Calculated properties

r²SCAN run on ScHfZn4 in F-43m finished: average atomic basin volume of scandium from Bader analysis = 12.0 Å^3, average atomic basin volume of hafnium from Bader analysis = 18.2 Å^3, average atomic basin volume of zinc from Bader analysis = 16.9 Å^3
r2SCAN+rVV10 run on Ca3I3P in P21/m, #11 finished: average atomic basin volume of calcium from Bader analysis = 14.5 Å^3, average atomic basin volume of phosphorus from Bader analysis = 40.2 Å^3, average atomic basin volume of iodine from Bader analysis = 49.6 Å^3
r2SCAN+rVV10 run on Se4Sn2Sr in Cmcm, #63 finished: average atomic basin volume of strontium from Bader analysis = 20.0 Å^3, average atomic basin volume of tin from Bader analysis = 19.6 Å^3, average atomic basin volume of selenium from Bader analysis = 32.4 Å^3
r2SCAN+U run on MnNi2O6Rh in R3, #146 finished: average atomic basin volume of nickel from Bader analysis = 8.3 Å^3, average atomic basin volume of manganese from Bader analysis = 7.1 Å^3, average atomic basin volume of rhodium from Bader analysis = 10.9 Å^3, average atomic basin volume of oxygen from Bader analysis = 10.5 Å^3